Within Meep, on r²SCAN+U with the gap of HSE06, trigonal Ir2Ni3O18Pt3Rh4 (P3, no. 143) is found to have an extinction ratio of the wire-grid polariser at a wavelength of 365 nm of 30.7 dB and a TM transmittance of the wire-grid polarizer at 365 nm of 65 %.

Within HSE06, orthorhombic yttrium niobium oxide (YNbO3) (Pca21, no. 29) is found to have a calculated energy band gap of 2.23 eV.